DFT results

Calculations on a neutral hydrogen vacancy in BaHCl (P4/nmm) (24-atom cell, from the pure elements) with DFT-PBEsol yield a formation energy of 1.2 eV.